[HSE06@PBE] AlBN2 (R3m), (11-20) surface, film 5.7 angstroms in thickness: calculated bandgap energy = 3.88 eV
[r2SCAN] PtNiAl2 (Pmn21), (100) surface, 4.1 Å film: calculated bandgap energy = 0.00 eV